Mg2SnGeO6 (R3), sheared by +2.25% between the [0001] and [11-20] axes by SevenNet-0 (machine-learned potential) => energy relative to the unstrained cell 1.029 meV/atom, shear stress 1.341 GPa
HfPtSe4 (P2/m), (100) in-plane biaxial strain of +1.5% by PBE+D3(BJ) => energy relative to the unstrained cell 3.379 meV/atom, mean in-plane stress, positive in tension 1.659 GPa
Ba2AgAuBi2 (P-6m2), -3% uniaxial strain along [0001], other dimensions held by PET-OMat-S (machine-learned potential) => energy relative to the unstrained cell 3.362 meV/atom, uniaxial stress, positive in tension -1.005 GPa
Pb4SeTe3 (R-3m), +2.4% biaxial strain in the (0001) plane by CHGNet 0.3.0 (machine-learned potential) => energy relative to the unstrained cell 2.375 meV/atom, mean in-plane stress, positive in tension 0.485 GPa
InGa2As3 (P3m1), ε_biax = +1.6% in the (10-10) plane, all other strains zero by vdW-DF-C09 => energy relative to the unstrained cell 5.796 meV/atom, mean in-plane stress, positive in tension 2.183 GPa
SnPt2SSe5, sheet, +0.5% uniaxial strain in its plane, at right angles to a shortest lattice vector by PBE => energy relative to the unstrained cell 0.173 meV/atom, uniaxial stress, positive in tension 0.326 N/m
trigonal Te (P3121), -1.2% uniaxial strain along [1-100] by PBEsol => energy relative to the unstrained cell 0.619 meV/atom, uniaxial stress, positive in tension -0.398 GPa
LaGa2 (P6/mmm), (0001) in-plane biaxial strain of -0.5% by PET-OMat-S (machine-learned potential) => energy relative to the unstrained cell 0.505 meV/atom, mean in-plane stress, positive in tension -0.671 GPa
Pb2HfNbO6 (P4/mmm), sheared by +2.25% between the [110] and [001] axes by CHGNet 0.3.0 (machine-learned potential) => energy relative to the unstrained cell 0.430 meV/atom, shear stress 0.765 GPa
AlCu (R-3m), -1.2% uniaxial strain along [0001] by EAM (force field) => energy relative to the unstrained cell 1.224 meV/atom, uniaxial stress, positive in tension -2.535 GPa
Sc3AlN4 (R-3m), uniaxially strained by +2% along [11-20], zero transverse strain by PET-OMAD-S (machine-learned potential) => energy relative to the unstrained cell 5.351 meV/atom, uniaxial stress, positive in tension 7.937 GPa
GeP, sheet, biaxial in-plane strain ε = +2.25% by PBEsol => energy relative to the unstrained cell 9.334 meV/atom, mean in-plane stress, positive in tension 1.966 N/m
Fe2Co7Ni (P3m1), +4.5% biaxial strain in the (0001) plane, other dimensions held by MEAM (force field) => energy relative to the unstrained cell 56.07 meV/atom, mean in-plane stress, positive in tension 15.87 GPa
Ga3P2As (P3m1), uniaxial strain ε = +2.25% along [0001] by PBEsol => energy relative to the unstrained cell 4.751 meV/atom, uniaxial stress, positive in tension 3.207 GPa
W2S3Se (Cm), ε_biax = +2% in the (100) plane, all other strains zero by PBE0 (remark: doubtful: it includes the strain energy of another functional's geometry) => energy relative to the unstrained cell 7.664 meV/atom
HfTiO4 (Cm), ε_biax = +3% in the (010) plane, all other strains zero by PBE => energy relative to the unstrained cell 24.11 meV/atom, mean in-plane stress, positive in tension 8.602 GPa